Computed values

r2SCAN+rVV10 gives a surface W atom (bonded to O and 10 W, and to Cl of the adsorbate; 1.1 Å below the adsorbate-free surface's top heavy atom; one of 4 alike) beside the adsorbed product of the step TiCl4 → TiCl3* + Cl* on W(110), with half a layer of O in threefold hollows (2×1) (coverage 0.88 per nm²) (remark: the product may have lower forms) a r(W-O) of 2.54 Å, a smallest bonded W–W distance of 2.58 Å, a maximum W–W bond length of 3.30 Å and a substrate–adsorbate bond distance d(W–Cl) of 2.52 Å.